Simulation summary

- C1 Ga6 Nb10 (space group P3̄1m): r2SCAN (remark: without LO-TO splitting) highest Γ-point phonon frequency 534 cm-1
- La2CuInS5 (space group Pnma): r2SCAN 1D u_rms(La) at 0 K 0.036 Å, 1D u_rms(Cu) at 0 K 0.055 Å, 1D u_rms(In) at 0 K 0.041 Å, 1D u_rms(S) at 0 K 0.052 Å